Computed values

compound  symmetry  functional  net magnetic moment μ [μB per atom]
Cr3KS3  P63/m  r2SCAN  0.00